Task: estimate the G₀W₀@r²SCAN + r²SCAN relaxation energies result for Sn on Zn's site in MgZn7Se8 in F-43m (an ordered alloy, on the 4b site with 4 Se neighbours at a mean 2.47 Å) (remark: the host's gap may be too narrow; not converged with the cell's size; not checked against measurements).
Answer: (2+/1+) thermodynamic transition level above the valence band edge 1.34 eV and (1+/0) thermodynamic transition level above the valence band edge 1.69 eV

Task: estimate the HISS result for a nearest-neighbor Ga$_\text{As}$–H$_\text{i}$ pair in zinc blende GaAs (net spin 1 μB at charge 0 and 0 μB at charge -1) (remark: this method missed its lab check).
Answer: (0/1−) thermodynamic transition level above the valence band edge 0.58 eV and (0/1−) thermodynamic transition level below the conduction band edge 1.14 eV

Task: estimate the HSE06 result for N on O's site next to Y on Zr's site in monoclinic ZrO2 in P21/c (in its lowest form at each charge) (remark: its two charges lie on unlike sites or axes; not checked against measurements).
Answer: (3+/1+) thermodynamic transition level above the valence band edge 1.72 eV, pressure derivative of the (+3/+1) level position above the valence-band maximum -10 meV/GPa and pressure coefficient of the energy separation from the (+3/+1) level up to the CBM 7 meV/GPa

Task: estimate the r²SCAN with HSE06 band edges result for a Cu$_\text{i}$ center in Si$_{2}$CN$_{4}$ in Aea2, #41 (remark: a lower state may be missing; less sure for a partly filled d or f shell; the host's gap may be too narrow).
Answer: (2+/1+) thermodynamic transition level above the valence band edge 0.50 eV, (2+/1+) thermodynamic transition level below the conduction band edge 5.27 eV, (1+/1−) thermodynamic transition level above the valence band edge 3.63 eV and (1+/1−) thermodynamic transition level below the conduction band edge 2.14 eV

Task: estimate the HSE06 result for a nearest-neighbor Ti$_\text{Al}$–Y$_\text{Al}$ pair in wurtzite AlN in P6$_{3}$mc, #186 (in its lowest form at each charge) (remark: not checked against measurements).
Answer: (1+/0) thermodynamic transition level above the valence band edge 3.54 eV, pressure derivative of the (+1/0) level position above the valence-band maximum 11 meV/GPa and pressure coefficient of the energy separation from the (+1/0) level up to the CBM 33 meV/GPa

Task: estimate the r²SCAN with HSE06 band edges result for an Ir$_\text{W}$ center in WO$_{3}$ in P2$_{1}$/c, #14 (remark: spin-orbit coupling matters here, and is left out; less sure for a partly filled d or f shell; the host's gap is unsure).
Answer: (3+/2+) thermodynamic transition level above the valence band edge 0.74 eV, (3+/2+) thermodynamic transition level below the conduction band edge 2.36 eV, (0/1−) thermodynamic transition level above the valence band edge 1.72 eV, (0/1−) thermodynamic transition level below the conduction band edge 1.39 eV, (1−/3−) thermodynamic transition level above the valence band edge 2.24 eV and (1−/3−) thermodynamic transition level below the conduction band edge 0.86 eV

Task: estimate the G₀W₀@r²SCAN + r²SCAN+rVV10 relaxation energies result for a Ga$_\text{Bi}$ center in BiSbTe$_{3}$ in P2/m, #10 (an ordered alloy) (remark: an unsure finite-size correction; spin-orbit coupling matters here, and is left out; a lower state may be missing; a charge may not be stable; not converged with the cell's size; not checked against measurements).
Answer: (0/1−) thermodynamic transition level above the valence band edge 0.39 eV

Q: What does rev-vdW-DF2 give for Ga-for-Sn substitution in suspended single-layer SnSe with puckered (phosphorene-like) structure (remark: one charge is never the lowest in HSE06 (negative U); such values missed their lab check)?
A: The (1+/0) thermodynamic transition level above the valence band edge is 0.43 eV, the (1+/0) thermodynamic transition level below the conduction band edge is 0.58 eV, the ε(+1/0) vs. vacuum is -4.11 eV, the (0/1−) thermodynamic transition level above the valence band edge is 0.27 eV, the (0/1−) thermodynamic transition level below the conduction band edge is 0.74 eV and the ε(0/-1) vs. vacuum is -4.27 eV.

Q: What does r2SCAN give for a nearest-neighbor Mg$_\text{Si}$–V$_\text{O}$ pair in low quartz (SiO$_{2}$) (net spin 0 μB at charge 0 and 1 μB at charge -1, in a metastable form at charge -1) (remark: this method missed its lab check)?
A: The (0/1−) thermodynamic transition level above the valence band edge is 4.55 eV and the (0/1−) thermodynamic transition level below the conduction band edge is 2.06 eV.

Q: What does r2SCAN give for a W$_\text{Ge}$ center in diamond-cubic Ge (net spin 2 μB at charge 0 and 1 μB at charge -1) (remark: the spin is unsure; one charge would lose its carrier to a band; this method missed its lab check)?
A: The (0/1−) thermodynamic transition level above the valence band edge is 0.54 eV and the (0/1−) thermodynamic transition level below the conduction band edge is -0.09 eV.

Q: What does HSE06 give for a vacancy of O next to a vacancy of O in HfZrO4 in Pc (on the O site with 2 Hf + 1 Zr neighbours at a mean 2.11 Å and the O site with 2 Hf + 2 Zr neighbours at a mean 2.19 Å, net spin 1 μB at charge +3 and 0 μB at charge +2, in a metastable form at charge +3) (remark: one charge is never the lowest (negative U); the pair isn't bound at some charges)?
A: The (3+/2+) thermodynamic transition level above the valence band edge is 3.55 eV and the (3+/2+) thermodynamic transition level below the conduction band edge is 2.07 eV.

Q: What does HSE06 give for a nearest-neighbor C$_\text{Si}$–F$_\text{C}$ pair in 4H-SiC in P6$_{3}$mc, #186 (on the hexagonal site of Si and the quasi-cubic site of C, net spin 0 μB at charge +3 and 1 μB at charge +2, in a metastable form at charge +3)?
A: The (3+/2+) thermodynamic transition level above the valence band edge is 0.88 eV and the (3+/2+) thermodynamic transition level below the conduction band edge is 2.26 eV.

Task: estimate the r²SCAN+rVV10 with HSE06 band edges result for vanadium substituting for Mg in ZnMgSe$_{2}$ in P$\bar{4}$m2, #115 (an ordered alloy) (remark: less sure for a partly filled d or f shell; a charge may not be stable; the host's gap may be too narrow; this method missed its lab check).
Answer: (2+/1+) thermodynamic transition level above the valence band edge 0.07 eV and (2+/1+) thermodynamic transition level below the conduction band edge 2.87 eV

Task: estimate the r2SCAN result for vanadium substituting for Sn in rutile SnO$_{2}$ (net spin 1 μB at charge 0 and 2 μB at charge -1) (remark: one charge would lose its carrier to a band; this method missed its lab check).
Answer: (0/1−) thermodynamic transition level above the valence band edge 2.31 eV and (0/1−) thermodynamic transition level below the conduction band edge -0.53 eV

Q: What does DD-r²SCAN give for a nearest-neighbor Al$_\text{Si}$–V$_\text{N}$ pair in β-Si$_{3}$N$_{4}$ in P6$_{3}$/m, #176 (on the N site with 3 Si neighbours at a mean 1.73 Å, net spin 1 μB at charge +1 and 0 μB at charge 0) (remark: one charge is never the lowest (negative U))?
A: The (1+/0) thermodynamic transition level above the valence band edge is 1.18 eV and the (1+/0) thermodynamic transition level below the conduction band edge is 5.77 eV.

Q: What does r²SCAN+rVV10 give for Ge_S defect in a free-standing 1T-HfS$_{2}$ monolayer (remark: such values missed their lab check)?
A: The (2+/0) thermodynamic transition level above the valence band edge is 1.11 eV, the (2+/0) thermodynamic transition level below the conduction band edge is 0.51 eV and the ε(+2/0) vs. vacuum is -5.60 eV.

Task: estimate the r2SCAN result for Ge on Zn's site in ZnTe in F-43m (net spin 1 μB at charge +1 and 0 μB at charge 0) (remark: this method missed its lab check).
Answer: (1+/0) thermodynamic transition level above the valence band edge 0.58 eV and (1+/0) thermodynamic transition level below the conduction band edge 1.22 eV

Task: estimate the r²SCAN+rVV10 with HSE06 band edges result for a Sc$_\text{Mo}$ center in 2H-MoSe$_{2}$ (remark: less sure for a partly filled d or f shell; a charge may not be stable; this method missed its lab check).
Answer: (2−/3−) thermodynamic transition level above the valence band edge 1.31 eV and (2−/3−) thermodynamic transition level below the conduction band edge 0.09 eV

Task: estimate the HSE06 result for Mg on Sn's site in free-standing monolayer 1T-SnSe2 (remark: one charge is never the lowest in HSE06 (negative U); a charge is only barely stable; such values missed their lab check).
Answer: (1−/2−) thermodynamic transition level above the valence band edge 1.11 eV, (1−/2−) thermodynamic transition level below the conduction band edge 0.41 eV and ε(-1/-2) vs. vacuum -5.47 eV

Task: estimate the r²SCAN with HSE06 band edges result for interstitial Pt in CaF2 in Fm-3m (remark: a lower state may be missing; spin-orbit coupling matters here, and is left out; less sure for a partly filled d or f shell; the host's gap may be too narrow).
Answer: (1+/0) thermodynamic transition level above the valence band edge 4.71 eV, (1+/0) thermodynamic transition level below the conduction band edge 4.73 eV, (0/2−) thermodynamic transition level above the valence band edge 6.41 eV and (0/2−) thermodynamic transition level below the conduction band edge 3.04 eV

Task: estimate the r2SCAN result for interstitial O in amorphous In-Ga-Zn oxide (In:Ga:Zn = 4:1:1) (at a site where it rests at charge 0 as a peroxide ion, with O bonded to Zn at 2.08 Å, In at 2.16 Å, and O bonded to In at 2.18 Å, In at 2.31 Å, Zn at 2.36 Å) (remark: a learned potential made the glass; not checked against measurements, and a related check on crystals missed; one site in one model).
Answer: (0/2−) thermodynamic transition level above the valence band edge 0.68 eV

Q: What does HSE06 give for a nearest-neighbor W$_\text{In}$–V$_\text{Ga}$ pair in ZnGaInO$_{4}$ in P2/m, #10 (with its cations ordered, on the In site with 6 O neighbours at a mean 2.19 Å, net spin 2 μB at charge +2 and 1 μB at charge +1)?
A: The (2+/1+) thermodynamic transition level above the valence band edge is 0.69 eV and the (2+/1+) thermodynamic transition level below the conduction band edge is 2.33 eV.

Q: What does HSE06 + a hydrogenic model with r²SCAN's band mass give for an Er$_\text{Cd}$ center in CdMg$_{3}$Te$_{4}$ in P$\bar{4}$3m, #215 (an ordered alloy) (remark: spin-orbit coupling matters here, and is left out; the host's gap may be too narrow; this method missed its lab check; 4f levels left out)?
A: The (1+/0) thermodynamic transition level above the valence band edge is 2.71 eV and the (1+/0) thermodynamic transition level below the conduction band edge is 0.04 eV.

Q: What does r²SCAN with HSE06 band edges give for a Re$_\text{Zr}$ center in TiZrPb$_{2}$O$_{6}$ in R3m, #160 (remark: spin-orbit coupling matters here, and is left out; less sure for a partly filled d or f shell; a charge may not be stable; the host's gap is unsure)?
A: The (0/1−) thermodynamic transition level above the valence band edge is 3.23 eV, the (0/1−) thermodynamic transition level below the conduction band edge is 0.65 eV, the (1−/2−) thermodynamic transition level above the valence band edge is 3.25 eV, the (1−/2−) thermodynamic transition level below the conduction band edge is 0.63 eV, the (2−/3−) thermodynamic transition level above the valence band edge is 3.33 eV and the (2−/3−) thermodynamic transition level below the conduction band edge is 0.54 eV.